Calculated properties

Task: estimate the r²SCAN result for a neutral iron-on-hafnium antisite defect (Fe_Hf) in MgHfFe₄ (#216) (relative to the pure elements, supercell of 24 atoms) (remark: doubtful).
Answer: E_f 1.46 eV

Task: estimate the vdW-DF-cx result for ScInN₂ (#51) (remark: doubtful).
Answer: hole conductivity effective mass (directional harmonic mean) 0.529 m_0

Task: estimate the rVV10 result for a neutral Ti vacancy in TiMnTe4 (P-3m1) (24-atom cell, from the pure elements).
Answer: E_f 3.00 eV

Q: What does rMS-RPBEl give for Pb substituting for Nb in NbS (P-3m1) (1 in 18)?
A: The electronic DOS in a window of about ±0.4 eV centered on the Fermi energy is 0.565 states/eV per atom.

Task: estimate the r²SCAN+rVV10 result for a neutral Ir-on-Co antisite (site 2 of 2) in Mn2IrCo2PtGa2 (P-4m2) (32-atom cell).
Answer: electronic DOS in a window of about ±0.4 eV centered on the Fermi energy 0.375 states/eV per atom, DOS spin polarization near EF 38.82 %, total magnetic moment per cell 37.47 μB and largest local spin magnetic moment μ_spin 3.542 μB

Task: estimate the rev-vdW-DF2 result for the (100) TiIr₅ surface (#65) (7.6 Å thick layer).
Answer: vacuum work function 5.25 eV

Task: estimate the optB88-vdW result for the (100) Hf₄Se surface (#122) (12.4 Å thick layer).
Answer: electronic DOS in a window of about ±0.2 eV centered on the Fermi energy 0.766 states/eV per atom

Task: estimate the PBEsol+DMFT result for a silicon substitutional on germanium (Si_Ge) in Co₄Ga₃Ge (#146) (1-in-4 replacement).
Answer: highest long-lived on-site d-electron moment in the paramagnetic (PM) phase 0.340 μB and max. instantaneous d moment 1.419 μB

Q: What does r²SCAN give for the (100) Ga₅As₄Sb surface (#82) (18.2 Å thick layer)?
A: The IP is 4.80 eV.

Q: What does HSE06+D3(BJ) give for a neutral tellurium vacancy (V_Te) (site 2 of 2) in Al₂Te₂ClI (#8) (relative to the pure elements, supercell of 36 atoms) (remark: doubtful: it includes the strain energy of another functional's geometry)?
A: The E_f is 2.99 eV.

Q: What does PBEsol+DMFT give for Ti₂NiAs (#11)?
A: The highest long-lived on-site d-electron moment in the paramagnetic (PM) phase is 0.189 μB, the max. instantaneous d moment is 1.650 μB and the quasi-particle mass in units of the bare band mass is 1.238.

Q: What does r²SCAN give for the (100) surface of Ga4AlSb5 (I-4) (19.4 Å film) (remark: doubtful: it includes the strain energy of another functional's geometry)?
A: The surface energy per unit area is 0.80 J/m².

Q: What does HSE06 give for CoPdNi4 (C2/m)?
A: The computed electronic band gap is 0.00 eV.

Q: What does r²SCAN give for a neutral Si vacancy (site 1 of 2) in TiSi3O8 (C2) (24-atom cell)?
A: The total magnetic moment per cell is 2 μB and the largest local spin magnetic moment μ_spin is 0.674 μB.

Task: estimate the r²SCAN+SOC result for WSnF₅ (#15).
Answer: formation energy from the elements -2.07 eV per atom

Task: estimate the PBEsol+DMFT result for Co₂Ni₃Pd₃ (#10).
Answer: highest long-lived on-site d-electron moment in the paramagnetic (PM) phase 1.559 μB, max. instantaneous d moment 1.883 μB and quasi-particle mass in units of the bare band mass 3.462